First-principles data

Within r²SCAN, a tungsten-for-indium substitution (W_In) in InAs (q = +1, 2 unpaired spins) (remark: the host's gap nearly or wholly closes in this functional) is found to have an on-site force constant of W (in any direction) of 15.7 eV/Å².